Within r2SCAN ΔSCF on r2SCAN+rVV10 geometries, an O atom (bonded to Mo) of intact adsorbed MoO2Cl2 on hexagonal La2O3(0001) hydroxylated to 10.0 OH groups/nm² (at a coverage of 0.83/nm²) (remark: its lab check passed, but had no case like this; one of several forms of this termination; the surface is metastable, as it has a lower form; partly dissociated, with a bond stretched by over 18%; the substrate's O line converged slowly; a bond of the surface opens; a little less sure, as it converged slowly) is found to have a core-level O 1s binding-energy shift (relative to the substrate's own line) of 2.19 eV and a final-state (screening) part of the O 1s shift (relative to the substrate's own line) of 0.05 eV. Within HISS, oxygen vacancy in amorphous indium–gallium oxide (In:Ga atomic ratio 1:2) (sample average) (remark: a learned potential made the glass; not checked against measurements) is found to have a transition level below conduction band (+2/0, between each charge's most stable site) of 0.10 eV. gaseous GeH(vinyl) (name: hydrido(vinyl)germanium) was studied in binary-encounter-Bethe (BEB) theory on Hartree-Fock orbitals with an ωB97M-V threshold (remark: this method missed its lab check), where its peak total electron-impact ionization cross section equals 9.25 Å². The band of the bend of OH bonded to Hf and Si (one mode per cell) at the reacting site after the step Hf-O-H* + SiH3(NiPr2) → Hf-O-SiH3* + HNiPr2 (earlier: HfCl4 binds at O-H and loses Cl as HCl, then H2O replaces the grafted group's Cl with OH, releasing HCl (three times)) on SiO2(101) (α-cristobalite, 4.9 single silanols/nm²) (lateral cell size 1.6 nm²) was studied in r2SCAN+rVV10 (remark: not checked against measurements; the product may have lower forms), where its infrared intensity (per cell, field normal to the surface) equals 1.4 km/mol. Within r2SCAN on r2SCAN+rVV10 geometries, a surface Rh atom (bonded to 9 Rh, and to O of the adsorbate; 0.1 Å above the adsorbate-free surface's top heavy atom) beside reacted MoOCl4 (split into Cl2MoO (on Rh) and 2 × Cl (on Rh)) on bare Rh(111) slab (at a coverage of 1.01/nm²) (remark: other products may be lower) is found to have a Bader charge of Rh (ground state) of 0.10 e and a Bader charge of Rh (with the core hole, counting its charge) of -0.03 e. Within PBEsol on HSE06 geometries, the Si-Ga pair (Si_Ge–Ga_Ge) in rutile GeO2 (charge 0, spin 1/2, about Cs symmetry, nucleus: Ge with 6 O at 1.88 to 1.93 Å, 4.29 Å from the atom with the most spin) (remark: the isotropic part lacks core polarization) is found to have an isotropic ⁷³Ge hyperfine coupling a of 1.54 MHz and an axial ⁷³Ge hyperfine coupling b (A∥ = a + 2b) of 0.01 MHz. Within DFT-r2SCAN, Ta segregated at the Σ9 (114)[1-10] symmetric tilt grain boundary in fcc Ir (Ir substitutional site, 0.6 Å off the boundary plane, 1 solute/1.25 nm²) (remark: this method missed its lab check) is found to have a segregation energy from a substitutional site in bulk Ir (negative if bound) of -0.32 eV. The reaction O-H* + MgCp2 → O-Mg(C5H5)* + CpH (first ligand exchange) on Ge(100)-2×1 covered by OH and H (one each per dimer), same-side OH arrangement along the dimer row (1.28 nm² slab cell) was studied in rev-vdW-DF2//r2SCAN+rVV10 (remark: not checked against measurements), where its adsorption energy before reaction (negative if bound) equals -0.94 eV, its reaction energy (from the separated reactants to the separated products) equals -0.69 eV, its reaction energy (from the separated reactants to the separated products, at the best site found) equals -0.80 eV, its reaction energy (from the separated reactants to the adsorbed products, before desorption) equals -0.92 eV and its desorption energy of the gaseous product equals 0.23 eV. a free-standing (001) film of 6 cation layers cut from monoclinic (P21/c) HfO2 (2×1 cell, bare, doped with 1 Y for Hf and 1 interstitial H per 53 Å² cell, dopants in the middle layers) was studied in r2SCAN+rVV10 (remark: not checked against measurements), where its mean effective coordination number of Y equals 6.8, its mean bond length of Y equals 2.246 Å, its mean Bader charge of Y equals 2.23 e, its shortest distance from Y to H equals 2.61 Å and its mean change in the bond vectors far from the dopants equals 0.02 Å. Within r2SCAN-D4//ωB97X-D3(BJ), the gas-phase ligand exchange TaH2(CH3O)3 + AlH3 → TaH3(CH3O)2 + AlH2(CH3O) (remark: not checked against measurements; the saddle lies below the separated products) is found to have an activation enthalpy at 298 K (from separated reactants, singlet path) of -115.5 kJ/mol. SiF4 adsorbed on the Pt(111) surface was studied in rev-vdW-DF2, where its F-Si bond length within the adsorbate equals 1.57 Å. a regular silicon-silicon bond near the interface of SiO2 on Si0.75Ge0.25(001) biaxially strained to match silicon (1.6 Å into the Si0.75Ge0.25 from interface 1, total charge 0, reaction: Si-Si + H2S → Si-SH + H-Si) was studied in DFT-HSE06 (remark: one path at one site in one model; an end point may not be fully relaxed; the reactants have a lower arrangement; not checked against measurements), where its energy of the initial state relative to the neutral site alone and H2S in the gas equals 1.03 eV. Ti–N bond breaking by HF(aq) aided by H3O⁺(aq) at an oxidized titanium nitride surface (cluster model: TiF3-NHTi(OH)3) (3 additional explicit water molecules, 1 M preassociated etchant, incoming ligand binds to the metal first) was studied in ωB97M-V/SMD//B3LYP-D4 (remark: this method missed its lab check; includes the metal's uptake of water; the metal may hold too few waters; forms with a further bridge, which can be much lower, were left out), where its Gibbs energy of the reactant complex relative to the separated reactants (25 °C) equals -95.2 kJ/mol, its Gibbs energy of the first transition state relative to the separated reactants (Ti-F forms, 25 °C) equals -78.9 kJ/mol, its Gibbs energy of the first intermediate relative to the separated reactants (with the bond whole and a new group other than water on the metal, 25 °C) equals -87.0 kJ/mol, its Gibbs energy of the second intermediate relative to the separated reactants (with the bond whole and a new group other than water on the metal, 25 °C) equals -138.4 kJ/mol, its Gibbs energy of the third transition state relative to the separated reactants (Ti-N breaks and H transfer, 25 °C) equals -92.6 kJ/mol and its Gibbs energy of the product complex relative to the separated reactants (25 °C) equals -210.8 kJ/mol. a near-interface V_S–F defect in an a-Al2O3/ML MoS2 stack (1.5 Å inside the MoS2 monolayer, measured from interface 1) was studied in HSE06+D3(BJ) (remark: one site in one model; this method missed its lab check), where its transition level above valence band of monolayer MoS2 (+1/0) equals 1.22 eV and its transition level above valence band of monolayer MoS2 (0/-1) equals 1.98 eV. The reaction SiH3(NiPr2) → SiH3* + NiPr2* (dissociative adsorption) on clean copper (111) surface (0.88 nm² slab cell) was studied in transition-state theory on rev-vdW-DF2//r2SCAN+rVV10 (remark: r2SCAN+rVV10 missed its lab check on barriers), where its log10 of the rate constant of crossing the barrier in s⁻¹ (from the adsorbed state, 100 °C) equals -2.8, its log10 of the rate constant of crossing the barrier in s⁻¹ (from the adsorbed state, 200 °C) equals 0.5, its log10 of the rate constant of crossing the barrier in s⁻¹ (from the adsorbed state, 300 °C) equals 2.8 and its log10 of the rate constant of crossing the barrier in s⁻¹ (from the adsorbed state, 400 °C) equals 4.3. An O atom (bonded to 2 Ga and 1 Zn; 3.85 Å from the defect) at interstitial H (charge +1; as a hydroxyl; nearest metals Ga at 2.4 Å, Ga at 2.5 Å, Ga at 2.6 Å, Zn at 2.9 Å and Zn at 3.1 Å) in amorphous Ga-Zn mixed oxide with a molar Ga-to-Zn ratio of 1:1 was studied in DFT-r2SCAN (remark: such values missed their lab check; a learned potential made the glass; includes a lasting rearrangement of the glass), where its quadrupole coupling C_Q of ¹⁷O equals 4.83 MHz and its field-gradient asymmetry η equals 0.24. Within r2SCAN+rVV10, wz-ZnO with a cation-site Be concentration of 25% ((0001) thin film, 0% epitaxial strain, one Zn36Be12O48 SQS supercell, lowest unconstrained path found for ferroelectric switching of 48 f.u.) (remark: not checked against measurements) is found to have a switching barrier of 52.4 meV per formula unit. Within DFT-r2SCAN, an interstitial Tl in fluorinated silica glass (SiOF) containing 7% F (in the +3 charge state, mean over the most stable site of each cell) (remark: the glass is a bond-switching model) is found to have a Bader charge of Tl of 1.79 e and a net spin moment of 0.0 μB. Within rev-vdW-DF2, one Al atom filling a monovacancy 1.5 Å beneath the W(100) surface (remark: this method missed its lab check on pure metals) is found to have a substitution energy (Al taken from solid Al, W returned to solid W) of 0.41 eV and a segregation energy (from the like site 4.6 Å deep, negative if this site is favored) of -0.08 eV. 6L MoS2 (AbA/BcB/CaC/AbA/CaC/BcB) (stacking written from the bottom layer up, anion sites capitalized) was studied in r2SCAN+rVV10 (remark: not checked against measurements), where its mean electrostatic potential at layer 5's atoms minus layer 4's (from the bottom) equals 54.5 mV, its electron transfer upward from layer 4 to layer 5 equals -1.77 ×10¹² cm⁻², its mean electrostatic potential at layer 6's atoms minus layer 5's (from the bottom) equals 46.6 mV and its electron transfer upward from layer 5 to layer 6 equals -1.67 ×10¹² cm⁻². MoSi2 deposited by thermal ALD (Mo(C6H6)2 pulse, then Si2Cl6 pulse, then H2 pulse) on Mo/Si-terminated tetragonal MoSi2(110) (doses: 10 Pa for 2 s then 100 Pa for 10 s then 100 Pa for 10 s, with 5 s purges) was studied in a mean-field microkinetic model on rev-vdW-DF2 (worse than guessing on published processes) (remark: this model missed its lab check; the model has no sink for the precursor's carbon, so any that stays limits growth; no sign that the precursor is stable; some by-products' volatility is assumed; the precursor may go on decomposing, so the real window may end far lower; the film may be impure), where its highest temperature of the ALD window (scanned from 50 to 400 °C) equals 300 °C. the tetragonal polymorph of Hf0.5Zr0.5O2 (P42/nmc) with tin replacing 6.25% of the host cations (lattice-matched to the polar phase's (111) plane under -2% biaxial strain, own minimum-energy orientation, cation disorder from a single Hf15Zr15Sn2O64 SQS) was studied in HSE06 on r2SCAN+rVV10 geometries (remark: not checked against measurements; the tetragonal cell is distorted, and is tetragonal only on average), where its calculated band gap (counting any defect levels) equals 5.58 eV. Within DFT-r2SCAN, an O atom (bonded to 2 In and 1 Zn; 3.24 Å from the defect) at interstitial H (charge -1; as H on metal; nearest metals Zn at 1.7 Å, In at 1.8 Å, Zn at 2.7 Å, Zn at 2.8 Å and Zn at 3.0 Å) in amorphous InGaZnO_x (In/Ga/Zn molar ratio 2/1/3) (remark: such values missed their lab check; a learned potential made the glass; usually not the lowest form at this charge; includes a lasting rearrangement of the glass) is found to have a quadrupole coupling C_Q of ¹⁷O of 4.54 MHz and a field-gradient asymmetry η of 0.49. Within PBEsol on HSE06 geometries, the Mn-As pair (Mn_Ga–As_N) in wurtzite GaN (charge +2, spin 1, about C3v symmetry, nucleus: As with 1 Mn at 2.23 Å and 3 Ga at 2.32 Å, part of the defect, 2.23 Å from the atom with the most spin) is found to have a quadrupole coupling eQVzz/h of ⁷⁵As of 105 MHz and a net spin on the atom (in its Voronoi cell) of -0.022 electrons.